tetragonal KPb$_2$I$_5$ in I4/mcm, no. 140 was studied in r2SCAN+rVV10, where its square root of the per-axis mean-square displacement (MSD) of K at 298 K equals 0.206 angstrom, its square root of the per-axis mean-square displacement (MSD) of Pb at 298 K equals 0.183 angstrom and its square root of the per-axis mean-square displacement (MSD) of I at 298 K equals 0.161 angstrom. Within r²SCAN, cubic Ba$_2$CuTaO$_6$ in Fm$\bar{3}$m, no. 225 is found to have a square root of the per-axis mean-square displacement (MSD) of Ba at 298 K of 0.070 angstrom, a square root of the per-axis mean-square displacement (MSD) of Cu at 298 K of 0.060 angstrom, a square root of the per-axis mean-square displacement (MSD) of Ta at 298 K of 0.054 angstrom and a square root of the per-axis mean-square displacement (MSD) of O at 298 K of 0.078 angstrom. Within r²SCAN, Zn3Al2Se6 in R3 is found to have a square root of the per-axis mean-square displacement (MSD) of Zn at 298 K of 0.117 angstrom, a square root of the per-axis mean-square displacement (MSD) of Al at 298 K of 0.103 angstrom and a square root of the per-axis mean-square displacement (MSD) of Se at 298 K of 0.102 angstrom. cubic Mg$_6$SiO$_8$ in Fm$\bar{3}$m, no. 225 was studied in r²SCAN, where its square root of the per-axis mean-square displacement (MSD) of Mg at 298 K equals 0.064 angstrom, its square root of the per-axis mean-square displacement (MSD) of Si at 298 K equals 0.052 angstrom and its square root of the per-axis mean-square displacement (MSD) of O at 298 K equals 0.061 angstrom. tetragonal Ag$_3$CuI$_4$ in I$\bar{4}$2m, no. 121 was studied in r2SCAN+rVV10, where its square root of the per-axis mean-square displacement (MSD) of Ag at 298 K equals 0.248 angstrom, its square root of the per-axis mean-square displacement (MSD) of Cu at 298 K equals 0.207 angstrom and its square root of the per-axis mean-square displacement (MSD) of I at 298 K equals 0.192 angstrom. Within r²SCAN, monoclinic K$_3$VO$_3$S in P2$_1$/m, no. 11 is found to have a square root of the per-axis mean-square displacement (MSD) of K at 298 K of 0.147 angstrom, a square root of the per-axis mean-square displacement (MSD) of V at 298 K of 0.109 angstrom, a square root of the per-axis mean-square displacement (MSD) of O at 298 K of 0.152 angstrom and a square root of the per-axis mean-square displacement (MSD) of S at 298 K of 0.139 angstrom. trigonal SrSnTeO$_6$ in P312, no. 149 was studied in r²SCAN, where its square root of the per-axis mean-square displacement (MSD) of Sr at 298 K equals 0.087 angstrom, its square root of the per-axis mean-square displacement (MSD) of Sn at 298 K equals 0.071 angstrom, its square root of the per-axis mean-square displacement (MSD) of Te at 298 K equals 0.067 angstrom and its square root of the per-axis mean-square displacement (MSD) of O at 298 K equals 0.090 angstrom. La2MgO2Se2 in P-4m2 was studied in r²SCAN, where its square root of the per-axis mean-square displacement (MSD) of La at 298 K equals 0.077 angstrom, its square root of the per-axis mean-square displacement (MSD) of Mg at 298 K equals 0.106 angstrom, its square root of the per-axis mean-square displacement (MSD) of O at 298 K equals 0.086 angstrom and its square root of the per-axis mean-square displacement (MSD) of Se at 298 K equals 0.101 angstrom. Within r²SCAN, cubic BaZn in Pm$\bar{3}$m, no. 221 is found to have a square root of the per-axis mean-square displacement (MSD) of Ba at 298 K of 0.133 angstrom and a square root of the per-axis mean-square displacement (MSD) of Zn at 298 K of 0.169 angstrom. ilmenite-type MgSnO3 in R-3 was studied in r²SCAN, where its square root of the per-axis mean-square displacement (MSD) of Mg at 298 K equals 0.072 angstrom, its square root of the per-axis mean-square displacement (MSD) of Sn at 298 K equals 0.056 angstrom and its square root of the per-axis mean-square displacement (MSD) of O at 298 K equals 0.070 angstrom. Within r2SCAN+rVV10, AgGaTe2 in I-42d is found to have a square root of the per-axis mean-square displacement (MSD) of Ag at 298 K of 0.171 angstrom, a square root of the per-axis mean-square displacement (MSD) of Ga at 298 K of 0.123 angstrom and a square root of the per-axis mean-square displacement (MSD) of Te at 298 K of 0.125 angstrom. monoclinic Ba$_3$Hf$_2$VO$_9$ in C2/m, no. 12 was studied in r2SCAN+U, where its square root of the per-axis mean-square displacement (MSD) of Ba at 298 K equals 0.074 angstrom, its square root of the per-axis mean-square displacement (MSD) of Hf at 298 K equals 0.053 angstrom, its square root of the per-axis mean-square displacement (MSD) of V at 298 K equals 0.059 angstrom and its square root of the per-axis mean-square displacement (MSD) of O at 298 K equals 0.081 angstrom. vanadium(IV) oxide(M1) in P2$_1$/c, no. 14 was studied in r2SCAN+U, where its square root of the per-axis mean-square displacement (MSD) of V at 298 K equals 0.068 angstrom and its square root of the per-axis mean-square displacement (MSD) of O at 298 K equals 0.072 angstrom. Within r²SCAN, monoclinic K$_3$BaCu$_7$S$_6$ in C2/m, no. 12 is found to have a square root of the per-axis mean-square displacement (MSD) of K at 298 K of 0.133 angstrom, a square root of the per-axis mean-square displacement (MSD) of Ba at 298 K of 0.118 angstrom, a square root of the per-axis mean-square displacement (MSD) of Cu at 298 K of 0.127 angstrom and a square root of the per-axis mean-square displacement (MSD) of S at 298 K of 0.107 angstrom. Within r²SCAN, orthorhombic CaPtGa$_2$ in Cmcm, no. 63 is found to have a square root of the per-axis mean-square displacement (MSD) of Ca at 298 K of 0.100 angstrom, a square root of the per-axis mean-square displacement (MSD) of Pt at 298 K of 0.085 angstrom and a square root of the per-axis mean-square displacement (MSD) of Ga at 298 K of 0.098 angstrom. orthorhombic ordered Sn$_{0.25}$Ge$_{0.75}$O$_2$ in Immm, no. 71 was studied in r²SCAN, where its square root of the per-axis mean-square displacement (MSD) of Sn at 298 K equals 0.051 angstrom, its square root of the per-axis mean-square displacement (MSD) of Ge at 298 K equals 0.053 angstrom and its square root of the per-axis mean-square displacement (MSD) of O at 298 K equals 0.066 angstrom. orthorhombic VFeP in Pnma, no. 62 was studied in r²SCAN, where its square root of the per-axis mean-square displacement (MSD) of V at 298 K equals 0.065 angstrom, its square root of the per-axis mean-square displacement (MSD) of Fe at 298 K equals 0.053 angstrom and its square root of the per-axis mean-square displacement (MSD) of P at 298 K equals 0.057 angstrom. Bi3InS6 in R3m was studied in r2SCAN+rVV10, where its square root of the per-axis mean-square displacement (MSD) of Bi at 298 K equals 0.107 angstrom, its square root of the per-axis mean-square displacement (MSD) of In at 298 K equals 0.123 angstrom and its square root of the per-axis mean-square displacement (MSD) of S at 298 K equals 0.111 angstrom. Within r²SCAN, tetragonal Pd$_5$TlAs in P4/mmm, no. 123 is found to have a square root of the per-axis mean-square displacement (MSD) of Pd at 298 K of 0.084 angstrom, a square root of the per-axis mean-square displacement (MSD) of Tl at 298 K of 0.082 angstrom and a square root of the per-axis mean-square displacement (MSD) of As at 298 K of 0.075 angstrom. Na2SO3 in P-3 was studied in r²SCAN, where its square root of the per-axis mean-square displacement (MSD) of Na at 298 K equals 0.137 angstrom, its square root of the per-axis mean-square displacement (MSD) of S at 298 K equals 0.100 angstrom and its square root of the per-axis mean-square displacement (MSD) of O at 298 K equals 0.143 angstrom. Within r2SCAN+rVV10, cubic Ca3AsBr3 in Pm-3m is found to have a square root of the per-axis mean-square displacement (MSD) of Ca at 298 K of 0.104 angstrom, a square root of the per-axis mean-square displacement (MSD) of As at 298 K of 0.089 angstrom and a square root of the per-axis mean-square displacement (MSD) of Br at 298 K of 0.169 angstrom. orthorhombic KTl$_4$I$_5$ in Immm, no. 71 was studied in r2SCAN+rVV10, where its square root of the per-axis mean-square displacement (MSD) of K at 298 K equals 0.187 angstrom, its square root of the per-axis mean-square displacement (MSD) of Tl at 298 K equals 0.195 angstrom and its square root of the per-axis mean-square displacement (MSD) of I at 298 K equals 0.186 angstrom. orthorhombic scandium sesquiselenide in Fddd, no. 70 was studied in r²SCAN, where its square root of the per-axis mean-square displacement (MSD) of Sc at 298 K equals 0.093 angstrom and its square root of the per-axis mean-square displacement (MSD) of Se at 298 K equals 0.089 angstrom. Within r²SCAN, Ca3YRhO6 in R-3c is found to have a square root of the per-axis mean-square displacement (MSD) of Ca at 298 K of 0.081 angstrom, a square root of the per-axis mean-square displacement (MSD) of Y at 298 K of 0.067 angstrom, a square root of the per-axis mean-square displacement (MSD) of Rh at 298 K of 0.057 angstrom and a square root of the per-axis mean-square displacement (MSD) of O at 298 K of 0.087 angstrom.